Calculated properties

crystal & space group & method & remark & formation energy per atom [eV/atom] \\
\hline
Nb2VCN2 & I4/mmm, no. 139 & LDA & doubtful: it includes the strain energy of another functional's geometry & -1.26 \\